- graphitic ZnO: r²SCAN bulk modulus 155 GPa; vs observed: ZnO (zincite, P63mc): bulk modulus = 142.6 GPa (single crystal, 298 K, adiabatic, constant electric field)
- Ag3SiSe4 (Pmn21): r2SCAN+rVV10 resistivity times mean free path along worst axis 109 ×10⁻¹⁶ Ω m²